Simulation summary

We ran DFT-LDA on SnSiO3 (space group Amm2) and found that its softest optical mode frequency at q = 0 (negative if unstable) is -357.0 1/cm, its average electronic part of the relative permittivity is 5.546 and its zero-frequency electronic refractive index (directional average) is 2.355.
We ran GGA-PBEsol on orthorhombic CaCl2 (space group Pnnm) and found that its static dielectric constant ε_0 is 7.1. Experimentally, it has a static permittivity of 10.5 (deformed rutile).
When Zr₂SrPbO₆ (space group Amm2, No. 38) (lattice parameters set to BaSrZr₂O₆ values) is calculated with vdW-DF2, the average electron effective mass is 1.19 mₑ.
When CdHgC₂O₆ (space group R3̄, No. 148) is calculated with HSE06+D3(BJ), the theoretical E_g (direct) is 3.891 eV.
We ran r2SCAN+D3(BJ) on PtTe2 (space group P-3m1) (+2% uniaxial strain along [0001]) and found that its unit cell dimension a is 4.030 Å, its c-axis length is 5.349 Å, its ρ is 9.941 g cm⁻³, its avg. NN distance r_NN is 2.699 Å, its distance from platinum to the closest atom in its first coordination shell is 2.699 Å and its distance from Pt to its farthest first-shell neighbor is 2.699 Å. In the lab, unstrained PtTe2 (CdI2 type (C6), P-3m1) shows a = 4.01, c = 5.2 Å. In the lab, unstrained PtTe2 (CdI2 type, P-3m1) shows a density of 9.8 g/cm³ (single crystal, slightly Pt-deficient, trace S, hydrostatic weighing).
We ran r2SCAN+D3(BJ) on TaHfSe4 (space group P-6m2) and found that its theoretical bandgap is 0.00 eV.
We ran PBE+U on Nd2NiRuO6 (space group P21/c) (remark: 4f levels left out) and found that its theoretical k-mesh bandgap (can be wider than the actual bandgap, values under 0.1 eV given as 0) is 0.00 eV.
We ran GGA-PBEsol on ZnCdSSe (space group P3m1, No. 156) and found that its average electron effective mass is 0.10 mₑ.
When ScLaSi₂O₇ (space group C2, No. 5) is calculated with MACE-MPA-0 (machine-learned potential) (remark: without LO-TO splitting), the highest optical phonon frequency at Γ is 940 1/cm.
When InAl7N8 (space group Cm) is calculated with GGA-PBEsol, the average In-site bond length (4 nearest neighbors) is 2.090 Å.
We ran MACE-MPA-0 (machine-learned potential) on AsGa₂AlP₄ (space group P4̄m2, No. 115) and found that its volume per atom is 21.8 A^3/atom.
We ran MACE-MPA-0 (machine-learned potential) on A-type scandium oxide and found that its formation energy from the elements is -3.58 eV/atom. When Sc2O3 (cubic, Ia-3) is measured, the formation enthalpy is -1909 kJ/mol.